First-principles data

Within r2SCAN+rVV10, MnZrTe$_4$ (space group P2/m) is found to have a states at the Fermi level of 0.46 per eV per atom.
Sc$_6$AsTe$_3$S$_2$ (space group C2/m) was studied in r2SCAN, where its states at the Fermi level equals 0.44 per eV per atom.
Within r2SCAN+rVV10, PaHSeCl (space group R3m) is found to have a states at the Fermi level of 0.43 per eV per atom.
Within r2SCAN, SrNiCuGe$_2$ (space group I$\bar{4}$m2) is found to have a states at the Fermi level of 0.53 per eV per atom.
CaCuSn (space group Imm2) was studied in r2SCAN, where its states at the Fermi level equals 0.34 per eV per atom.
ZrCu$_4$Zn$_8$ (space group I4/mmm) was studied in r2SCAN, where its states at the Fermi level equals 0.32 per eV per atom.
V$_2$FeNiIr$_2$Al$_2$ (space group P$\bar{4}$m2) was studied in r2SCAN, where its states at the Fermi level equals 0.68 per eV per atom.
Within r2SCAN, HfCo$_2$Pd (space group P4/mmm) is found to have a states at the Fermi level of 0.51 per eV per atom.
Ti13Rh8Al9 (space group R3m) was studied in r2SCAN, where its states at the Fermi level equals 0.21 per eV per atom.
Within r2SCAN, La$_{12}$GeSi$_6$ (space group Im$\bar{3}$) is found to have a states at the Fermi level of 0.65 per eV per atom.
Within r2SCAN, Ba$_4$Pd$_3$Ag (space group Pmm2) is found to have a states at the Fermi level of 0.42 per eV per atom.
CaLa$_2$Mn$_3$O$_9$ (space group P$\bar{3}$c1) was studied in r2SCAN+U, where its states at the Fermi level equals 0.090 per eV per atom.